Calculated properties

Task: estimate the r2SCAN result for ZrNi2Ga on GaAs(001).
Answer: interface energy per unit area 0.36 J/m^2

Q: What does r2SCAN give for a CoSi/Si(001) stack, with Se segregated at the interface?
A: The interface energy per unit area is 1.47 J/m^2.